Calculated properties

Formula; Space group; Method; Volume [A^3/atom]
AcCu₃Rb₂F₁₂; R3̄m, No. 166; r2SCAN; 15.1
Mn₂Te₂Se; R3̄m, No. 166; r²SCAN+rVV10; 24.2
Au2ZnAl; C2/m; r2SCAN; 15.8
ZnAg₂Sc₃; P3̄m1, No. 164; r2SCAN; 19.5